DFT results

crystal & symmetry & method & bulk modulus [GPa] \\
\hline
YbRh3B2 & P6/mmm & r²SCAN & 216 \\